## BiNiDy in F-43m, Bi-site vacancy (V_Bi)
r2SCAN with HSE06 band edges results
remark: 4f levels left out
transition level above valence band (+1/0): 0.04 eV
transition level below conduction band (+1/0): 0.27 eV

## M-TaYO4, Ta self-interstitial (Ta_i)
DD-RSH-CAM results
remark: further charges may be stable
transition level above valence band (+5/+4): 3.73 eV
transition level below conduction band (+5/+4): 3.25 eV
transition level above valence band (+4/+3): 3.78 eV
transition level below conduction band (+4/+3): 3.20 eV
transition level above valence band (+3/+1): 4.43 eV
transition level below conduction band (+3/+1): 2.55 eV